CH2C(C)CH2* → CH2C(C)CH* + H* on Mo(111) by rev-vdW-DF2 (remark: this method missed its lab check) → barrier height from the adsorbed reactant to the transition state 0.49 eV
Σ = 17 symmetrical [001] tilt boundary on the (530) plane in f.c.c. copper by DFT-PBEsol (remark: not checked against measurements) → separation energy 3.08 J/m²
freestanding (110)-oriented film of rocksalt MgO (Fm-3m, 10 cation layers thick), (2×2) cell, 3 H2O(ads)/50 Å² on each side by one-shot HSE06 on r2SCAN+rVV10 orbitals and geometries (remark: not checked against measurements) → energy relative to the bulk rock salt (Fm-3m) phase and free H2O at 0 K 42.7 meV per cation
monoclinic Ga2O3, Mg atom occupying a Ga lattice site paired with a F atom occupying an O lattice site, ground-state configuration in each charge state by DD-r2SCAN (remark: not checked against measurements) → relaxation volume at charge +1, Fermi level at the top of the valence band 4.7 Å3, ΔV_rel (q = +1, E_F = E_C) 11.9 Å3
t-phase ZrO2 (space group P42/nmc) with 6.25 cation% Si, film constrained in plane to the (001) net of the polar phase, biaxially strained by -2%, own lowest-energy orientation, alloy modeled by one Zr30Si2O64 SQS by r2SCAN+rVV10 → V/N_cation 32.84 Å3, mean in-plane stress (tensile positive) -6.1 GPa
cubic Ge (No. 227), platinum on the germanium site at the undissociated screw dislocation, Burgers vector 1/2⟨110⟩, line along ⟨110⟩, core structure: glide set, reconstructed with a double period, one defect per 16.1 Å of line by DFT (r2SCAN) (remark: not checked against measurements) → (+1/0) transition level above the bulk valence band maximum for the defect in bulk material 0.05 eV, (0/-1) transition level above the bulk valence band maximum for the defect in bulk material 0.33 eV
cubic RuTi (No. 221), Cu dissolved, chemical-potential range limited by precipitation of the pure elements or by vacancies forming spontaneously, without other compounds as competing phases by optB86b-vdW on r2SCAN geometries (remark: the same calculation in r2SCAN missed its lab check; may not be converged with the cell's size; this route is in doubt) → activation energy for Ti-vacancy-mediated diffusion at equilibrium under Ru-rich conditions, referenced to the most stable site 5.01 eV, activation energy for Ti-vacancy-mediated diffusion at equilibrium under Ti-rich conditions, referenced to the most stable site 8.13 eV
CCHCO* dissociation into CHC* and CO* on Rh(211) by rev-vdW-DF2 (remark: this method missed its lab check) → barrier height from the adsorbed reactant to the transition state 0.41 eV
gas-phase dissociative electron attachment e⁻ + SnMe(SiH3) → Sn(SiH3)⁻ + CH3 by B2GP-PLYP-D3(BJ)//ωB97X-D3(BJ) (remark: not checked against measurements) → thermodynamic energy threshold E_thr at 0 K 0.76 eV
t-Hf0.5Zr0.5O2:Cr (P42/nmc) with 18.8% Cr on the cation sublattice and 4.69% charge-compensating V_O on the O sublattice, fully relaxed Hf13Zr13Cr6O61 supercell, one special quasi-random structure by DFT (r2SCAN) (remark: not checked against measurements; the tetragonal cell is distorted, and is tetragonal only on average) → smallest pseudocubic lattice constant 5.052 Å, intermediate pseudocubic lattice parameter 5.059 Å, largest pseudocubic lattice parameter 5.192 Å
the third transition state in the aqueous cleavage of the Ga-As bond of Ga(OH)2(H2O)-AsH2 (a cluster model of GaAs) by HF2⁻, 3 further explicit waters, etchant at 1 mol/L, a path on which the metal first binds the new group; at this point: Ga-As breaks by B3LYP-D4/C-PCM (remark: the vibrations don't confirm a saddle) → Ga–As_LG distance (LG: leaving group) 3.195 Å, imaginary frequency magnitude 28 1/cm
m-HfO2, Br atom occupying an O lattice site, O site, CN = 3 (Hf), d_avg = 2.08 Å, M = 0 μB (q = +1), 1 μB (q = 0) by DFT (r2SCAN) (remark: the host also self-traps holes; such values missed their lab check) → PL FWHM (0 K, hole capture, initial charge 0) 0.50 eV
gas-phase reaction Cu(dmae)2 → Cu(dmae) + dmae, dmae: 2-dimethylaminoethoxo by a collision-limit estimate on ωB97M-V//PBE0-D3(BJ) (remark: not checked against measurements) → upper-limit estimate of log10(k_∞ / s⁻¹) at T = 200 °C -17.6, upper-limit estimate of log10(k_∞ / s⁻¹) at T = 300 °C -10.8, upper-limit estimate of log10(k_∞ / s⁻¹) at T = 400 °C -6.0
aqueous half-reaction [Co(OH)4(H2O)2]⁻ + H⁺ + e⁻ ⇌ [Co(OH)3(H2O)2]⁻ + H2O by PBE0-D3(BJ)/SMD//B3LYP-D4 with 12 explicit outer waters (remark: the method's mean absolute error on like measurements is 0.19 V) → standard electrode potential relative to the standard hydrogen electrode (SHE) 1.62 V
electron-induced heterolytic cleavage HfClBr2 → HfBr2⁺ + Cl⁻ in the gas phase by B2GP-PLYP-D3(BJ)//ωB97X-D3(BJ) (remark: not checked against measurements) → thermodynamic energy threshold E_thr at 0 K 9.02 eV
face-centred cubic iridium (111) surface carrying one fluorine adatom per surface cell, surface unit cell of area 102 Å² by PBEsol + SOC + Boltzmann transport (remark: the same calculation in r2SCAN missed its lab check) → 1 − p, with p the Fuchs specularity parameter (0 for specular reflection) 0.590, surface-scattering contribution to the resistivity–thickness product per surface, thick-film limit 3.68 μΩ cm nm, σ_d (diffuse scattering, per defect) 9.7 Å², resistivity-thickness product increment from surface defects, per unit areal density (1 nm⁻²), referenced to the clean surface 0.61 μΩ cm nm
amorphous SiO2 surface with an OH density of 4.1 nm⁻², reaction O-H* + Ru(EtCp)2 → O-Ru(EtCp)* + EtCpH (Ru(EtCp)2 = bis(ethylcyclopentadienyl)ruthenium) at a full inhibitor layer of acetic acid (bound by AcOH + OH* → C2H3O2* + H2O; 3.4 per nm²), 1.45 nm² supercell by r2SCAN+rVV10 (remark: one patch of a glass that a learned potential made; the slab has a lower form) → Bader partial charge on the reacting O atom in the transition-state structure -1.49 e, Bader partial charge on the reacting H atom in the transition-state structure 0.44 e, Bader partial charge on the reacting Ru atom in the transition-state structure 0.80 e, Bader partial charge on the reacting C atom in the transition-state structure -0.18 e
tetragonal IrO2 (No. 136), fluorine trapped by the oxygen vacancy, 3 Ir and 1 O around F, counting O vacancy formation relative to pure O, F supplied by HF with loss of H2 by PBEsol on rescaled r2SCAN geometries (remark: not checked against measurements) → energy of solution ΔE_sol (ZPE not included) 3.35 eV, dissolution energy with r2SCAN zero-point correction 3.31 eV
CsCl-type RuAl bicrystal with Mn-for-Al substitution at its Σ5 (310)[001] symmetric tilt boundary, with 1.18 solute atoms per square nanometre by r2SCAN + Landauer transport (remark: this method missed its lab check on pure metals' clean boundaries; what a magnetic solute adds depends strongly on the functional; may not be converged) → increase in resistance-area product over the clean boundary 0.050 fΩ m², AR 2.44 fΩ m², electron reflection coefficient R (mean) 76.1 %, G/A (Landauer) 0.3120 ×10¹⁵ S/m²
amorphous oxide with a metal composition of In:Ga:Zn = 1:3:2, O atom (bonded to 1 In, 1 Ga and 1 Zn; 3.38 Å from the defect) at an O vacancy (charge +2; the missing O was bonded to 2 In, 1 Ga and 1 Zn; nearest metals Ga at 2.1 Å, In at 2.3 Å, Zn at 2.5 Å, In at 2.7 Å and Ga at 3.6 Å) by DFT (r2SCAN) (remark: such values missed their lab check; a learned potential made the glass; includes a lasting rearrangement of the glass) → electric quadrupole coupling constant C_Q of the O-17 nucleus 5.50 MHz, asymmetry parameter η of the electric field gradient tensor 0.34
the aqueous cleavage of the Si-N bond of Si(OH)3-NHSi(CH3)3 (a cluster model of SiCN) by H3PO4, 3 further explicit waters, etchant at 1 mol/L, associative path by ωB97M-V/SMD//B3LYP-D4 (remark: this method missed its lab check) → electronic complexation energy (reactant complex minus separated reactants) -68.6 kJ mol⁻¹, electronic energy of transition state 1 (silicon–oxygen bond formation) referenced to the infinitely separated reactants -65.1 kJ mol⁻¹, electronic energy change on forming the intermediate adduct from the isolated reactants -90.3 kJ mol⁻¹, electronic energy of TS2 (Si-N bond cleavage and H transfer) relative to the separated reactants -62.0 kJ mol⁻¹, ΔE_el(separated reactants → product complex) -139.5 kJ mol⁻¹
OH-terminated amorphous Al2O3 (7.2 OH nm⁻²), surface Al atom (bonded to 4 O, and to N of the adsorbate; 1.5 Å below the adsorbate-free surface's top heavy atom) beside intact adsorbed NH, adsorbed at an areal density of 0.90/nm² by HSE06 ΔSCF on r2SCAN+rVV10 geometries (remark: one small patch, and a learned potential made the glass; the surface is metastable, as it has a lower form; at best metastable, as a reacted form is lower; a bond of the surface opens) → ΔBE(Al 2p3/2) vs. the substrate peak 0.77 eV
4H-SiC, S interstitial, lowest-energy state along the hop path by hybrid DFT (HSE06) (remark: a rival form or path lies close; not checked against measurements) → relaxation volume in charge state 0 17.8 Å3
vacant O site near the interface of SiO2 on 4H-SiC (0001) and (000-1), 1.7 Å into amorphous SiO2 from interface 2 (C face, (000-1), of 4H-SiC), site bonded to 2 Si by HISS (remark: one site in one model; shallow levels aren't counted) → trap charge state in equilibrium with E_F at E_v of 4H-SiC 2 e, q(E_F = E_C), 4H-SiC -1 e
the reaction N2* → 2 N* on Ni/Si-terminated NiSi(111) by RPBE//rev-vdW-DF2 (remark: not checked against measurements) → reaction energy for separately adsorbed reactants and products -1.17 eV
PhSH adsorbed on hydroxylated monoclinic ZrO2(-111), with 4.5 bridging OH per nm², coverage 0.75 per nm², intact by r2SCAN+rVV10 (remark: at best metastable, as a reacted form is lower in r2SCAN+rVV10) → net charge of the adsorbed species by Bader partitioning 0.05 e, change in vacuum level on adsorption -0.28 eV
cubic MgAg2Cd (No. 225) by r2SCAN + Boltzmann transport with electron-phonon scattering (remark: this method missed its lab check) → intrinsic (phonon-limited) resistivity ρ at 295 K 4.40 micro-ohm cm, electron mean free path λ at 295 K, from the ρλ product and the phonon-limited resistivity 21.3 nm
CH3/Si(111) at 1 ML coverage (one CH3 on every topmost Si), etch step (*Si)3Si(CH3) + HF(g) → (*Si)2SiF(CH3) + *SiH (HF breaking the Si-Si back bond), 1.15 nm² surface cell by transition-state theory on HSE06-D3(BJ)//r2SCAN+rVV10 with a ωB97M-V cluster correction (remark: r2SCAN+rVV10 missed its lab check on barriers; a lower path may exist) → base-10 logarithm of the reaction rate in s⁻¹ per unoccupied site, starting from the gaseous reactant at 1 Torr and 25 °C -36.2, base-10 logarithm of the reaction rate in s⁻¹ per unoccupied site, starting from the gaseous reactant at 1 Torr and 250 °C -19.5, base-10 logarithm of the reaction rate in s⁻¹ per unoccupied site, starting from the gaseous reactant at 1 Torr and 600 °C -10.5
gaseous Ru(EtCp)Et(CO)2⁺, doublet, cation of: dicarbonyl(ethyl)(ethylcyclopentadienyl)ruthenium by ωB97X-D3(BJ) → Hirshfeld atomic charge of Ru 0.43 e, q_Hirshfeld(EtCp) 0.35 e, q_Hirshfeld(Et) 0.05 e, minimum Hirshfeld charge on a single CO ligand 0.08 e, Hirshfeld charge of the most positive CO ligand 0.09 e, Hirshfeld atomic spin population of ruthenium 0.51
low-density a-InGaZnO4 (ρ = 4.75 g/cm³), O atom (neighbours Ga at 1.94 Å (which has 4 O), Zn at 2.00 Å (4 O), In at 2.17 Å (5 O), In at 2.25 Å (5 O); 1.8 Å from the defect) at an O vacancy (charge +2; the missing O was bonded to 2 In and 1 Ga; nearest metals Ga at 1.7 Å, In at 2.5 Å, In at 2.7 Å, Zn at 3.1 Å and In at 3.4 Å) by DFT (r2SCAN) (remark: not checked against measurements; a learned potential made the glass; without the cell's charged background, about 0.2 eV higher per unit of positive charge; with the core hole its sign may differ) → initial-state contribution to the O 1s binding energy shift from the average over O atoms in the defect-free film 0.72 eV, initial-state ΔBE(O 1s) vs. the same atom without the defect 0.67 eV
amorphous oxide with a metal composition of In:Ga:Zn = 1:2:1, In atom (bonded to 5 O; 3.95 Å from the defect) at an O vacancy holding one H (charge +1; as H on metal; the missing O was bonded to 1 In, 2 Ga and 1 Zn; nearest metals Ga at 1.8 Å, In at 2.0 Å, Ga at 2.5 Å, Zn at 2.6 Å and Ga at 3.7 Å) by HSE06 on r2SCAN geometries (remark: such values missed their lab check, which had only other elements; a learned potential made the glass) → ¹¹⁵In quadrupolar coupling constant C_Q 304 MHz
F in place of O at the 180° domain wall on (100) in tetragonal PbTiO3, with a and b clamped to SrTiO3, charge +1, defect at (0.5, 0.5, 0) of the non-polar parent's cell, one defect per 65 Å² of wall, wall moving held flat by HSE06 on r2SCAN+rVV10 geometries (remark: not checked against measurements; may not be converged with the cell's length) → activation energy for motion of an equal area of pristine domain wall 0.402 eV